Simulation summary

Calculations on TiTaNb3C4 [Cm] with HSE06 (remark: doubtful: it includes the strain energy of another functional's geometry) yield a mixing enthalpy with respect to I4/m TiNb4C4 and I4/m TiTa4C4 of -1.775 meV per atom.